Cu1 Ga2 La1 Pt4 (space group R-3m, No. 166), (11-20) face, film thickness 8.5 Å
functional: r²SCAN+SOC
work function Φ: 4.47 eV